Compound  Symmetry  System  Theory  Remark  Result
clean NiAl(110) slab  -  F atom (in CF; bonded to C) of reacted CF2 (split into CF (on Al and Ni) and F (on Al)), θ = 1.08 nm⁻²  r²SCAN on r²SCAN+rVV10 geometries  other products may be lower  ground-state Bader charge of F -0.65 e; Q_Bader of F (final state, incl. core-hole charge) 0.00 e; change in adsorbate Bader electron population from the ground state to the core-hole state (overestimates electron transfer) 0.74
Al(CH3)3F(ads) + TiF3(ads) → Al(CH3)2F(ads) + Ti(CH3)F3(ads) on Al-terminated γ-TiAl(110)  -  -  RPBE//rev-vdW-DF2  may include the slab's own magnetism; a lower minimum lies just before the saddle  activation energy Ea (reference: reactants adsorbed separately) 0.85 eV
amorphous Ru50Zr50 with one added Rh atom  -  starting positions at the largest voids, after relaxation, mean over sites  PBEsol on r²SCAN geometries  the same calculation in r2SCAN missed its lab check; a learned potential made the glass; single hops understate the barrier to diffusion  min Em (single hop) 1.07 eV
wurtzite AlN with 8.33% Nd on the cation sublattice  -  cell and ions relaxed to zero stress, single Al44Nd4N48 SQS cell  DFT-r2SCAN  -  c-axis longitudinal acoustic velocity with piezoelectric stiffening 9.74 km s⁻¹
2H-AlN  -  W_i center  r²SCAN with HSE06 band edges  a lower state may be missing; the guest may have taken a host atom's site; spin-orbit coupling matters here, and is left out; less sure for a partly filled d or f shell; an unsure finite-size correction; the host's gap may be too narrow  E(5+/4+) - E_VBM 0.46 eV; E_CBM - E(5+/4+) 5.14 eV; E(4+/3+) - E_VBM 1.17 eV; E_CBM - E(4+/3+) 4.43 eV
OOH adsorbed on the Rh (111) facet  -  -  RPBE//rev-vdW-DF2  the same calculation in rev-vdW-DF2 missed its lab check; a bond is so stretched that an adsorbate may be little more than its pieces; some starts fell apart, so it may be short-lived  formation energy ΔEf with respect to gaseous H2O and H2 3.69 eV
dissociation of adsorbed CHCHC into adsorbed C2H2 and adsorbed atomic carbon on the Si-terminated (111) surface of C54 TiSi2  -  -  harmonic transition-state theory on optB88-vdW//rev-vdW-DF2  the same calculation in rev-vdW-DF2 missed its lab check on barriers; the surface itself rearranges; the saddle has no imaginary mode on a rigid slab  log10 of the reverse rate coefficient in s⁻¹ per surface site at 300 °C, for unit coverages of the reacting species 2.0
LaCp3 adsorbed on hydroxylated α-Al2O3(0001), with 15.3 bridging OH per nm²  -  0.73 intact molecules per nm²  r²SCAN+rVV10  not checked against measurements  adsorption energy (negative if bound) -1.22 eV
scission of surface-bound CH2C(O)CHC(C)O into surface-bound CC(O)CHCO and CH2 on Co(0001)  -  -  rev-vdW-DF2  not checked against measurements  reaction energy with each species adsorbed separately 0.73 eV
pristine Mo(110)  -  ordered monolayer of the phosphonic acid C6H6F9O3P (R-PO(OH)2 → RPO3H* + ½ H2, R = 1H,1H,2H,2H-perfluorohexyl), coverage 2.86 molecules nm⁻², 1 per surface cell  BEEF-vdW on rev-vdW-DF2 geometries  not checked against measurements  reaction energy per molecule relative to the uncoated surface and gas-phase molecules (negative = favorable) -2.75 eV; bare-surface work function Φ0 4.79 eV
Si(100)(2×1) with 0.5 ML OH and 0.5 ML H paired on each dimer, with OH confined to one side of the row  -  F atom (in C5H2F6O2; bonded to C; one of 6 alike) of reacted hexafluoroacetylacetone (enol) (inserted into a surface Si-Si bond), θ = 0.85 nm⁻²  r²SCAN+rVV10  other products may be lower  d_F-C 1.34 Å; vertical distance above the highest heavy atom of the adsorbate-free surface 2.2 Å
orthorhombic Si2N2O  Cmc2_1, No. 36  nearest-neighbor H_i–P_Si pair, charge -2, atom: O with 1 Si at 1.55 Å, 1.6 Å from the defect  HSE06 ΔSCF on r²SCAN geometries  such values missed their lab check  change in oxygen 1s binding energy from its perfect-crystal value -4.57 eV